{"compound": "ordered Sr₀.₅Ca₀.₅RuO₃", "space_group": "I-42m", "method": "r²SCAN", "remark": "doubtful: it includes the strain energy of another functional's geometry", "formation energy referenced to the I4/mcm phases of SrRuO₃ and CaRuO₃ [meV per atom]": -11.87}